Calculated properties

Task: estimate the LMBJ result for tetragonal C2HgN2 in I-42d, tetragonal (2 GPa).
Answer: calculated band gap 5.70 eV

Task: estimate the r2SCAN+D3(BJ) result for triclinic C8H5ClN4 in P-1, triclinic (3 GPa).
Answer: mean electron effective mass 1.29 m_e

Task: estimate the DFT (r2SCAN) result for SnGeSe2 in C2/m (-1% uniaxial strain along [0001]).
Answer: lattice constant a 7.135 Å, lattice constant b 4.122 Å, lattice constant c 7.086 Å, density 5.907 g/cm³, mean distance to the nearest neighbour 2.874 Å and shortest distance from Sn to its first shell of neighbours 2.972 Å

Q: What does BEEF-vdW give for trigonal Sc2GaF9 in P-3m1, trigonal (uniaxial strain ∥ [0001]: -1.2%) (remark: doubtful)?
A: The hole mass (harmonic mean over directions) is 3.345 m_e.